Within r2SCAN shifted to the HSE06 gap, NpO9Rb2Si3 (P6_3/m) is found to have an ordinary index no at 589 nm (E ⊥ c) of 1.62 and an index of refraction along c at a wavelength of 589 nm of 1.64.

PbBrCl (lead chlorobromide) (Pnma) was studied in r2SCAN shifted to the HSE06 gap with spin–orbit coupling, where its refractive index n along [100] at λ = 589 nm equals 2.52, its refractive index along the b axis at 589 nm equals 2.54 and its index of refraction along c at a wavelength of 589 nm equals 2.49.

KCaFeBr5 (C2/c) was studied in r2SCAN+U+rVV10 shifted to the HSE06 gap, where its refractive index (589 nm, nearly ⊥ bc plane) equals 1.76, its refractive index along the b axis at 589 nm equals 1.78 and its refractive index n for 589 nm light polarised at 4° to the c axis equals 1.78.

BeF3Fr (Pnma) was studied in r2SCAN shifted to the HSE06 gap, where its refractive index n along [100] at λ = 589 nm equals 1.46, its refractive index along the b axis at 589 nm equals 1.46 and its index of refraction along c at a wavelength of 589 nm equals 1.47.

AcSb5O12 (R-3m) was studied in r2SCAN shifted to the HSE06 gap, where its ordinary index no at 589 nm (E ⊥ c) equals 2.00 and its index of refraction along c at a wavelength of 589 nm equals 1.99.

Within r2SCAN+rVV10 shifted to the HSE06 gap, Mo3Se4Te2 (P3m1) is found to have an ordinary index no at 589 nm (E ⊥ c) of 4.60 and an index of refraction along c at a wavelength of 589 nm of 3.61.

Within r2SCAN shifted to the HSE06 gap, NaClO4·H2O (C2/c) is found to have a RI at 589 nm (vibration direction 41° from a) of 1.48, a refractive index along the b axis at 589 nm of 1.51 and a refractive index n for 589 nm light polarised at 21° to the c axis of 1.51.

Cr6PdS8 (R-3) was studied in r2SCAN shifted to the HSE06 gap, where its ordinary index no at 589 nm (E ⊥ c) equals 3.26 and its index of refraction along c at a wavelength of 589 nm equals 3.87.

TlSrFeCl5 (C2/c) was studied in r2SCAN+U+rVV10 shifted to the HSE06 gap, where its refractive index n for 589 nm light polarised at 6° to the c axis equals 1.75, its refractive index (589 nm, nearly ⊥ bc plane) equals 1.78 and its refractive index along the b axis at 589 nm equals 1.80.

Cl8Ge3Mn (P1) was studied in r2SCAN+U+rVV10 shifted to the HSE06 gap, where its refractive index n for 589 nm light polarised at 18° to the c axis equals 2.07, its refractive index for 589 nm light polarised at an angle of 50° to the b-axis equals 2.09 and its RI at 589 nm (vibration direction 34° from a) equals 2.12.

Within r2SCAN shifted to the HSE06 gap, B6Bi3O14 (P1) is found to have a refractive index for 589 nm light polarised at an angle of 42° to the b-axis of 1.17, a RI at 589 nm (vibration direction 40° from a) of 1.62 and a refractive index n for 589 nm light polarised at 9° to the c axis of 1.93.

Ba3Ti2O7 (Fmm2) was studied in r2SCAN shifted to the HSE06 gap, where its refractive index n along [100] at λ = 589 nm equals 2.20, its refractive index along the b axis at 589 nm equals 2.25 and its index of refraction along c at a wavelength of 589 nm equals 2.17.

Within r2SCAN+rVV10 shifted to the HSE06 gap, C6H2Br2N2O (P2_12_12_1) is found to have a refractive index n along [100] at λ = 589 nm of 1.86, a refractive index along the b axis at 589 nm of 2.06 and an index of refraction along c at a wavelength of 589 nm of 2.37.

CrMn3O6 (R-3) was studied in r2SCAN+U shifted to the HSE06 gap, where its ordinary index no at 589 nm (E ⊥ c) equals 2.84 and its index of refraction along c at a wavelength of 589 nm equals 3.12.

Within r2SCAN+rVV10 shifted to the HSE06 gap, RbNaLa2Br8 (P2/m) is found to have a RI at 589 nm (vibration direction 35° from a) of 1.75, a refractive index along the b axis at 589 nm of 1.82 and a refractive index n for 589 nm light polarised at 38° to the c axis of 1.85.

Sc2(TeO3)3 (scandium(III) tellurite) (Pnma) was studied in r2SCAN shifted to the HSE06 gap, where its refractive index n along [100] at λ = 589 nm equals 2.12, its refractive index along the b axis at 589 nm equals 2.19 and its index of refraction along c at a wavelength of 589 nm equals 2.23.